crystal & space group & case & theory & work function [eV] \\
\hline
Ta$_3$Be$_2$ & P4/mbm & (310) facet & r²SCAN & 4.24 \\